First-principles data

Q: What does PBEsol give for SnCdK2S4(100) surface (I-4, #82) (14.5 Å thick film)?
A: The conduction band minimum below the vacuum level is 3.99 eV.

Q: What does HSE06 give for CuCd2GaSe4 (Pmn21)?
A: The volume per atom is 25.5 Å^3/atom.